Compound  Symmetry  Case  Theory  Result
ReSSe  -  2D form, same cell size and shape as WSSe  PBEsol  electronic density of states near the Fermi level (within about 0.2 eV) 1.101 states/eV per atom
MnSSe  P2/m, No. 10  -  LDA (VWN)  electronic density of states near the Fermi level (within about 0.2 eV) 0.605 states/eV per atom; spin polarization around the Fermi energy -25.22 %; largest atomic spin magnetic moment 2.623 μB
Ta2Sb  P63/mmc, No. 194  -  AM05  electronic density of states near the Fermi level (within about 0.2 eV) 0.767 states/eV per atom
ZrMoTe4  P-6m2  -  LDA  electronic density of states near the Fermi level (within about 0.2 eV) 0.399 states/eV per atom